Simulation summary

formula & symmetry & theory & remark & total energy with respect to the I41/amd-ordered phase [meV per atom] \\
\hline
La2BiTe & Pmmm & HSE06 & doubtful: it includes the strain energy of another functional's geometry & 1.015 \\
ordered CdS0.5Se0.5 & Pmmn & LDA & doubtful: it includes the strain energy of another functional's geometry & -2.689 \\
ordered PbS0.5Te0.5 & Cmmm & HSE06 & - & -24.96 \\
NaBiS2 & P4/mmm & PET-MAD-S 1.6+D3(BJ) (machine-learned potential) & - & 70.50 \\